## tetragonal AlRuSc$_{2}$ (P4/mmm), (103) surface
r²SCAN results
remark: perhaps lowered by a distortion
E$_{surf}$: 1.72 J m-2

## orthorhombic Ti$_{4}$LaCa$_{3}$N$_{8}$ (Cmm2), (100) surface
r²SCAN results
E$_{surf}$: 1.28 J m-2

## Ba3SbN (P63/mmc), (10-11) surface
r²SCAN results
E$_{surf}$: 0.51 J m-2

## trigonal AlHg$_{2}$KTe$_{4}$ (P3$_{1}$21), (0001) surface
r²SCAN results
E$_{surf}$: 0.14 J m-2

## Be2Si7S16 (I-42m), (110) surface
r²SCAN results
E$_{surf}$: 0.17 J m-2

## monoclinic Ga$_{2}$CaO$_{4}$, (110) surface
r²SCAN results
E$_{surf}$: 1.18 J m-2

## monoclinic W$_{2}$SnO$_{8}$ (P2/c), (011) surface
r²SCAN results
E$_{surf}$: 0.48 J m-2

## Cs$_{2}$LiScF$_{6}$ (111) (Fm$\bar{3}$m, no. 225)
r²SCAN results
remark: perhaps lowered by a distortion
E$_{surf}$: 0.53 J m-2

## monoclinic Ir$_{3}$NiGe$_{4}$ (Pm), (111) surface, without spin polarization
r²SCAN results
E$_{surf}$: 1.68 J m-2

## tetragonal Al$_{5}$Sc$_{2}$Si (P4/mmm), (111) surface
GGA-PBEsol results
E$_{surf}$: 1.31 J m-2

## NF3 (Pnma), (430) surface
r2SCAN+rVV10 results
E$_{surf}$: 0.09 J m-2

## monoclinic Ta$_{2}$Sc$_{5}$B$_{12}$ (P2/m), (001) surface
r²SCAN results
E$_{surf}$: 1.25 J m-2

## monoclinic V$_{4}$ZnO$_{11}$ (C2/m), (100) surface
r²SCAN results
E$_{surf}$: 0.30 J m-2

## hexagonal ZnHf$_{2}$N (P6$_{3}$/mmc), (0001) surface
r²SCAN results
E$_{surf}$: 1.88 J m-2

## tetragonal HgCaSrGe (P4/nmm), (101) surface
r²SCAN results
E$_{surf}$: 0.62 J m-2

## Cd5Se4S (P3m1), (11-20) surface
r2SCAN+rVV10 results
E$_{surf}$: 0.45 J m-2

## cubic Ta$_{4}$Ba$_{3}$KO$_{12}$ (Im$\bar{3}$m), (310) surface
r²SCAN results
E$_{surf}$: 1.28 J m-2

## orthorhombic Sn$_{3}$PbO$_{8}$ (C222), (111) surface
r2SCAN+rVV10 results
E$_{surf}$: 1.08 J m-2

## orthorhombic SmHfZr$_{4}$GeNbO$_{16}$ (P222$_{1}$), (122) surface
r²SCAN results
E$_{surf}$: 1.35 J m-2

## monoclinic NbAu$_{2}$CuTeSe$_{3}$ (Cm), (001) surface
r²SCAN results
E$_{surf}$: 0.40 J m-2

## tetragonal CuBa$_{2}$O$_{4}$ (I4/mmm), (001) surface
r²SCAN results
E$_{surf}$: 0.38 J m-2

## LiMg$_{2}$SbP (01$\bar{1}$1) (P3m1, no. 156)
r2SCAN+rVV10 results
remark: perhaps lowered by a distortion
E$_{surf}$: 0.35 J m-2

## CsBaBi (P4/nmm), (101) surface
r²SCAN results
E$_{surf}$: 0.25 J m-2

## tetragonal W$_{2}$TaSi$_{5}$ (P4/mmm), (110) surface
r²SCAN results
E$_{surf}$: 1.93 J m-2

## rhombohedral Be$_{2}$N$_{5}$H$_{3}$B$_{4}$F$_{4}$ (R3), (0001) surface
r2SCAN+rVV10 results
E$_{surf}$: 0.20 J m-2

## cubic AuRb (Fm$\bar{3}$m), (110) surface
r2SCAN+rVV10 results
E$_{surf}$: 0.27 J m-2

## orthorhombic MoWO$_{2}$S$_{2}$ (Pmc2$_{1}$), (001) surface
r2SCAN+rVV10 results
remark: may be polar
E$_{surf}$: 0.30 J m-2

## Sc4ZrAu5 (C2/m), (310) surface
r²SCAN results
E$_{surf}$: 1.33 J m-2

## orthorhombic HfGe$_{2}$ (Fddd), (111) surface
r²SCAN results
E$_{surf}$: 1.21 J m-2

## willemite-type Zn$_{2}$GeO$_{4}$, (21$\bar{3}$1) surface
r²SCAN results
E$_{surf}$: 1.01 J m-2

## tetragonal V$_{3}$TaO$_{10}$ (P4/n), (101) surface
r2SCAN+rVV10 results
E$_{surf}$: 0.76 J m-2

## trigonal AlNb$_{3}$Ti$_{2}$ (P$\bar{3}$m1), (10$\bar{1}$1) surface
r²SCAN results
E$_{surf}$: 2.22 J m-2